{"formula": "scandium bismuth telluride (Sc2BiTe)", "sg": "Pbcm, orthorhombic", "case": "(230)-oriented surface", "xc": "r2SCAN+rVV10", "surface energy per unit area [J/m²]": 1.00}